- GaAl₄As₄Sb(100) surface (I-4m2), film thickness 4.1 Å: SCAN+rVV10 (remark: doubtful: it includes the strain energy of another functional's geometry) γ_surf 0.71 J/m2
- ordered Mg₀.₇₅Zn₀.₂₅Au(110) surface (P4/mmm), film thickness 11.5 Å: rev-vdW-DF2 (remark: doubtful: it includes the strain energy of another functional's geometry) γ_surf 1.03 J/m2
- Rh3Zn2Sb (P-3m1), (11-20) surface, 6.5 Å film: r2SCAN+SOC (remark: doubtful: it includes the strain energy of another functional's geometry) γ_surf 1.32 J/m2
- MgCdTe2 (Pmn21), (110) surface, 11.9 Å film: r2SCAN γ_surf 0.29 J/m2